CuPd3 [I4/mmm] by HSE06 hybrid DFT => electronic density of states near the Fermi level (within about 0.2 eV) 0.729 states/eV per atom, avg. Fermi velocity vF 4.064 10⁵ m/s
D019 Fe3Ga [P63/mmc], +0.8% biaxial strain in the (10-10) plane by r2SCAN meta-GGA => electronic density of states near the Fermi level (within about 0.2 eV) 0.496 states/eV per atom, spin polarisation near the Fermi level -29.09 %, largest atomic spin magnetic moment 2.675 Bohr magnetons, strain-induced change in total energy -4.804 meV atom⁻¹, average in-plane stress (tensile positive) -3.533 GPa [observed: unstrained Fe3Ga (Fm-3m): ordered moment = 1.5 μB (for Fe, 298 K, site A)]
Hf2ZrSe2Te4 [P3m1], +1.6% uniaxial strain along [11-20] by r²SCAN+D3(BJ) => electronic density of states near the Fermi level (within about 0.2 eV) 0.140 states/eV per atom, strain-induced change in total energy 1.988 meV atom⁻¹, uniaxial normal stress (compression negative) 1.379 GPa
NbMoSSe3 [P3m1] by r²SCAN+rVV10 => electronic density of states near the Fermi level (within about 0.2 eV) 0.496 states/eV per atom
PtTe3 [P4/mmm] by HSE06 hybrid DFT => electronic density of states near the Fermi level (within about 0.2 eV) 0.358 states/eV per atom
CsNaMoCl6 [P312], +2.4% biaxial strain in the (0001) plane, other dimensions held by DFT (PBEsol) => electronic density of states near the Fermi level (within about 0.2 eV) 0.834 states/eV per atom, spin polarisation near the Fermi level 100 %, largest atomic spin magnetic moment 1.432 Bohr magnetons, strain-induced change in total energy 3.282 meV atom⁻¹, average in-plane stress (tensile positive) 0.601 GPa
SrNi2As2 [I4/mmm] by SCAN => electronic density of states near the Fermi level (within about 0.2 eV) 0.609 states/eV per atom
GaGe2Sb [I-42d] by DFT (PBEsol) => electronic density of states near the Fermi level (within about 0.2 eV) 0.034 states/eV per atom, arithmetic mean of the Voigt and Reuss shear moduli 34.15 GPa, modulus of elasticity (Hill average) 85.10 GPa, elastic modulus C11 87.90 GPa, elastic modulus C12 40.50 GPa, elastic modulus C13 39.01 GPa
TiNbGe [I4/mmm] by DFT (PBEsol) => electronic density of states near the Fermi level (within about 0.2 eV) 0.568 states/eV per atom, arithmetic mean of the Voigt and Reuss shear moduli 44.40 GPa, modulus of elasticity (Hill average) 121.5 GPa, isotropically averaged Drude plasma energy 4.295 eV, Drude ħω_p (ab-plane component) 4.715 eV, intraband plasma energy for polarisation parallel to the c axis 3.297 eV
MgCu [Cmcm], on the lattice of MgZn by r2SCAN meta-GGA => electronic density of states near the Fermi level (within about 0.2 eV) 0.344 states/eV per atom, avg. Fermi velocity vF 9.566 10⁵ m/s, isotropically averaged Drude plasma energy 7.565 eV, direction-averaged ρλ 9.371 10⁻¹⁶ Ω m²
CuAu-type NbIr, +1.6% biaxial strain in the (110) plane by HSE06 hybrid DFT => electronic density of states near the Fermi level (within about 0.2 eV) 0.680 states/eV per atom, avg. Fermi velocity vF 7.312 10⁵ m/s, strain-induced change in total energy 10.27 meV atom⁻¹, average in-plane stress (tensile positive) 5.939 GPa
Zr2RuIn [P4/mmm], at 16 GPa by DFT (PBEsol) => electronic density of states near the Fermi level (within about 0.2 eV) 0.761 states/eV per atom, avg. Fermi velocity vF 2.798 10⁵ m/s
Zr2RuSi2 [Immm], +1% uniaxial strain along [001] by HSE06 hybrid DFT => electronic density of states near the Fermi level (within about 0.2 eV) 0.427 states/eV per atom, strain-induced change in total energy 1.501 meV atom⁻¹, uniaxial normal stress (compression negative) 2.956 GPa
Pb2Fe2OS2F2 [I4/mmm], at 4 GPa by AM05 => electronic density of states near the Fermi level (within about 0.2 eV) 0.504 states/eV per atom, spin polarisation near the Fermi level -46.02 %, largest atomic spin magnetic moment 3.237 Bohr magnetons
Mg3Cu2Pb [P4/mmm] by TM => electronic density of states near the Fermi level (within about 0.2 eV) 0.309 states/eV per atom
TaAuAl [P-62m] by MS1 => electronic density of states near the Fermi level (within about 0.2 eV) 0.622 states/eV per atom